Calculated properties

r²SCAN run on Rb2Zr3OF12 in R-3m finished: avg. Bader charge (Rb) = 0.93 e, avg. Bader charge (Zr) = 2.87 e, avg. Bader charge (O) = -1.27 e, avg. Bader charge (F) = -0.77 e
r²SCAN run on LiAg3Ru2O6 in C2/m finished: volume dependence of the magnetic moment, ∂ln m/∂ln V = 0.09, K = 113 GPa
r²SCAN run on IrCu2Zn in P4/mmm finished: 5d-projected local density of states at the Fermi level per eV per iridium atom = 1.03, 3d-projected local density of states at the Fermi level per eV per copper atom = 0.19, 3d-projected local density of states at the Fermi level per eV per zinc atom = 0.013
r²SCAN run on Ni3Cu2Ge in Cmmm finished: shortest Ni–Ge distance = 2.44 Å, shortest Ni–Cu distance = 2.46 Å
r²SCAN run on Sr2Cu4BiSb3 in P-4m2 finished: average Bader volume of Sr = 19.8 Å³, average Bader volume of Cu = 17.1 Å³, average Bader volume of Bi = 29.5 Å³, average Bader volume of Sb = 30.8 Å³
r²SCAN run on WCoB in Pnma finished: L* (CIELAB colour) = 81, CIELAB a* = -1, b* (CIELAB color) = 5, CIELAB chroma C* = 5
r²SCAN run on BaMg3 in Fm-3m finished: imaginary part of the interband dielectric function at 0.5 eV = 48, imaginary part of the interband dielectric function at 0.75 eV = 33, imaginary part of the interband dielectric function at 1 eV = 25, imaginary part of the interband dielectric function at 1.25 eV = 21, imaginary part of the interband dielectric function at 1.5 eV = 25, imaginary part of the interband dielectric function at 2 eV = 22
r²SCAN+U run on Ba4CaU3O12 in C2/m finished: shortest U–O distance = 2.05 Å, shortest Ca–O distance = 2.33 Å, shortest Ba–O distance = 2.67 Å
r²SCAN+rVV10 run on CsTl2AgTe2 in Pmc2_1 finished: avg. Bader charge (Cs) = 0.75 e, avg. Bader charge (Tl) = 0.38 e, avg. Bader charge (Ag) = 0.06 e, avg. Bader charge (Te) = -0.78 e
r²SCAN run on Ca3PdIn3Ge2 in P-62m (remark: metallic, and in good metals electrons carry most of the heat) finished: ratio of bulk to shear moduli (K/G) = 1.47, longitudinal elastic wave velocity (vl) = 4.53 km s⁻¹, S-wave velocity VS = 2.70 km s⁻¹, mean sound velocity vm = 2.99 km s⁻¹, TD = 313 K, minimum lattice thermal conductivity = 0.68 W/(m K)
r²SCAN+rVV10 run on C5H5BrCuN3O2 in P2_1/c finished: shortest N–H distance = 1.01 Å, shortest C–H distance = 1.08 Å, shortest O–N distance = 1.23 Å, shortest C–N distance = 1.33 Å, nearest-neighbour C–C distance = 1.36 Å, shortest Cu–N distance = 2.00 Å
r²SCAN+rVV10 run on C22H32N6O6 in P-1 finished: calculated direct band gap = 3.21 eV
r²SCAN run on Zr2S3 in P-31c finished: 4d-projected local density of states at the Fermi level per eV per zirconium atom = 0.83, 3p-projected local density of states at the Fermi level per eV per sulfur atom = 0.086
r²SCAN+rVV10 run on PrNdCl6 in P-6 finished: ΔEf = -2.8 eV/atom
r²SCAN+U run on Ca2Fe2O7 in Fd-3m finished: G = 84.3 GPa, Young modulus = 211 GPa, Poisson ratio (ν) = 0.25, calculated density = 4.13 g/cm3, K = 143 GPa, AU = 0.13
r²SCAN+U run on MnPdIrO6 in P-31c finished: shortest Ir–O distance = 1.94 Å, shortest Pd–O distance = 2.00 Å, shortest Mn–O distance = 2.09 Å
r²SCAN run on Ni3IrCu2 in Fddd finished: 3d-projected electron count per Ni site in the occupied bands = 8.8, occupied Ni 3d band centre relative to EF = -2.05 eV, 5d-projected electron count per Ir site in the occupied bands = 8.1, occupied Ir 5d band centre relative to EF = -3.47 eV, 3d-projected electron count per Cu site in the occupied bands = 9.7, occupied Cu 3d band centre relative to EF = -3.03 eV
r²SCAN run on half-Heusler HfPdSn in F-43m finished: K0 = 135 GPa
r²SCAN run on La2Fe2Si2B in C2/m finished: average Bader volume of La = 22.0 Å³, average Bader volume of Fe = 14.8 Å³, average Bader volume of Si = 21.5 Å³, average Bader volume of B = 13.6 Å³
r²SCAN run on ScCo2Sn in P6_3/mmc finished: 3d-projected electron count per Sc site in the occupied bands = 2.0, occupied Sc 3d band centre relative to EF = -2.07 eV, 3d-projected electron count per Co site in the occupied bands = 7.9, occupied Co 3d band centre relative to EF = -2.02 eV, 5s-projected electron count per Sn site in the occupied bands = 1.4, occupied Sn 5s band centre relative to EF = -8.39 eV
r²SCAN run on La2ScGa2 in C2/m finished: avg. Bader charge (La) = 1.13 e, avg. Bader charge (Sc) = 1.29 e, avg. Bader charge (Ga) = -1.78 e
r²SCAN run on Sc2HfNb3N6 in C2/m finished: avg. Bader charge (Sc) = 1.79 e, avg. Bader charge (Hf) = 2.24 e, avg. Bader charge (Nb) = 1.79 e, avg. Bader charge (N) = -1.86 e
HSE run on FrHPO3F in P-1 finished: calculated VBM–CBM gap = 6.7 eV
r²SCAN+U run on Rb2CoMnCl6 in R-3m finished: magnetization = 0.094 T